compound	case	method	remark	result
unsupported (100) nanosheet comprising 6 cationic layers of m-HfO2 (P21/c)	under +3% biaxial strain, clean surfaces	r2SCAN+rVV10	not checked against measurements	effective coordination number in cation layer 1 (counted from the surface, mean of both faces) 4.9; effective coordination number in cation layer 2 (counted from the surface, mean of both faces) 6.5; effective coordination number in cation layer 3 (counted from the surface, mean of both faces) 6.6
free-standing Hf0.5Zr0.5O2 slab (parent phase: tetragonal P42/nmc, orientation: (101), cation layers: 5)	indices based on a 3.6 × 3.6 × 5.2 Å unit cell, layered Hf/Zr ordering, 2 adsorbed H2O per face, 45 Å² surface cell	r2SCAN+rVV10	not checked against measurements; it may have no barrier to the lower form; sensitive to the arrangement of H; only metastable	effective coordination number in cation layer 1 (counted from the face with the higher vacuum level) 6.2; effective coordination number in cation layer 2 (counted from the face with the higher vacuum level) 6.4; effective coordination number in cation layer 3 (counted from the face with the higher vacuum level) 6.5; effective coordination number in cation layer 4 (counted from the face with the higher vacuum level) 6.3; effective coordination number in cation layer 5 (counted from the face with the higher vacuum level) 5.8
unsupported (011) nanosheet comprising 8 cationic layers of m-ZrO2 (P21/c)	double-sided NH3 adsorption, 1 per side per 38 Å² cell	r2SCAN+rVV10	not checked against measurements	effective coordination number in cation layer 1 (counted from the surface, mean of both faces) 5.8; effective coordination number in cation layer 2 (counted from the surface, mean of both faces) 6.5; effective coordination number in cation layer 3 (counted from the surface, mean of both faces) 6.8; effective coordination number in cation layer 4 (counted from the surface, mean of both faces) 6.7